Computed values

We ran r²SCAN+rVV10 on one triplet O2 molecule in SiO2 (amorphous, Si:OH = 6:1, model formula Si36O75H6) (at one cell's lowest site, centred 2.93 Å from the nearest atom of the undisturbed glass, closest contact O to H 2.77 Å) (remark: not checked against measurements; the glass is a bond-switching model; the search can miss sites where the gas takes an electron or reacts) and found that its solution energy (relative to the free gas, negative if bound) is -0.29 eV and its zero-point energy (ZPE) contribution to the energy of solution is 0.03 eV.
When one N2 molecule in low-k organosilicate glass (SiCOH) with a 1:1 CH3:Si ratio (Si22C22O33H66 supercell) (at one cell's lowest site, centred 2.64 Å from the nearest atom of the undisturbed glass, closest contact N to H 2.56 Å) is calculated with rev-vdW-DF2 on r²SCAN+rVV10 geometries (remark: not checked against measurements; the glass is a bond-switching model), the solution energy (relative to the free gas, negative if bound) is -0.20 eV.
When one Kr atom in sp²-bonded amorphous phase of BN (at one cell's lowest site, centred 3.13 Å from the nearest atom of the undisturbed glass, closest contact Kr to B 3.16 Å) is calculated with r²SCAN+rVV10 (remark: not checked against measurements; the glass is a bond-switching model), the solution energy (relative to the free gas, negative if bound) is -0.27 eV and the zero-point energy (ZPE) contribution to the energy of solution is 0.01 eV.
We ran PBEsol on r²SCAN geometries on rhenium interstitial in amorphous Ti42C17N41 (relaxed from the largest voids, mean over sites) (remark: not checked against measurements; a learned potential made the glass) and found that its E_sol vs. bulk Re is 0.79 eV.
We ran optB86b-vdW on r²SCAN geometries on a Co substitutional on Ti in TiSi2 (Fddd, orthorhombic) (remark: not checked against measurements) and found that its Co impurity formation energy, referenced to bulk Co and bulk Ti is 1.76 eV.
When one H2 molecule in hydrogenated amorphous silicon carbide (SiC:H) with 42% H (modelled as Si40C44H60) (at one cell's lowest site, centred 2.3 Å from the nearest atom of the undisturbed glass, closest contact H to H 2.07 Å) is calculated with PBE0-D3(BJ) on r²SCAN+rVV10 geometries (remark: not checked against measurements; the glass is a bond-switching model), the solution energy (relative to the free gas, negative if bound) is -0.14 eV.
When a Mg substitutional on Ti in TiC (Fm-3m, cubic) (rich limits set by the pure elements or spontaneous vacancies, ignoring other compounds) is calculated with optB86b-vdW on r²SCAN geometries (remark: not checked against measurements), the dissolution energy of Mg from bulk Mg (Ti-rich) is 3.53 eV and the dissolution energy of Mg from bulk Mg (C-rich) is 2.67 eV.
When one Ne atom in hydrogenated amorphous carbon (a-C:H, 36 at.% H, C96H54 cell) (at one cell's lowest site, centred 2.61 Å from the nearest atom of the undisturbed glass, closest contact Ne to H 2.61 Å) is calculated with rev-vdW-DF2 on r²SCAN+rVV10 geometries (remark: not checked against measurements; the glass is a bond-switching model), the solution energy (relative to the free gas, negative if bound) is -0.12 eV.
When ruthenium interstitial in amorphous HfO2 (charge +4, Fermi level at mid-gap, mean over cells' lowest sites) is calculated with r²SCAN+rVV10 on r²SCAN geometries (remark: not checked against measurements; a learned potential made the glass), the E_sol vs. bulk Ru is 4.23 eV and the solution energy (atomic Ru reference) is -2.44 eV.
We ran PBEsol on r²SCAN geometries on a Ni substitutional on B in TiB2 (P6/mmm, hexagonal) (rich limits set by the pure elements or spontaneous vacancies, ignoring other compounds) (remark: not checked against measurements; may not be converged with the cell's size) and found that its dissolution energy of Ni from bulk Ni (Ti-rich) is 1.37 eV and its dissolution energy of Ni from bulk Ni (B-rich) is 3.06 eV.
We ran RPBE on rescaled r²SCAN geometries on C bound to the Ir vacancy in IrSi (Pnma, orthorhombic) (C next to 3 Si and 1 Ir, including the vacancy's formation, C taken from CH4 with release of H2, removed Ir referred to the pure element) (remark: not checked against measurements) and found that its solution energy without ZPE correction is 5.03 eV and its dissolution energy with r2SCAN zero-point correction is 4.50 eV.
When interstitial F in Ru (P63/mmc) (most stable site, F next to 4 Ru, F taken from F2 gas) is calculated with PBEsol on rescaled r²SCAN geometries (remark: not checked against measurements), the solution energy without ZPE correction is 3.60 eV and the dissolution energy with r2SCAN zero-point correction is 3.67 eV.